According to r2SCAN+rVV10, a shorted capacitor of wurtzite AlN (0001) between O-ended RuO2(101) electrodes (8 cation planes thick, rutile RuO2 strained to fit the film, single domain, at the interface that the polarization points away from) (remark: not checked against measurements; an electrode reconstructed; an interface reacted) has an areal density of N-N bonds of 2.0 per nm², a shortest length of N-N bonds of 1.18 Å and a mean length of N-N bonds of 1.18 Å.